Computed values

| crystal | symmetry | case | theory | volume [Å³/atom] |
|---|---|---|---|---|
| hexagonal HfMn6Sn6 | P6/mmm | +0.75% uniaxial strain along [0001] | PET-OMat-S (machine-learned potential) | 17.6 |
| rhombohedral Zr7Co6 | R-3m | - | RPBE | 16.8 |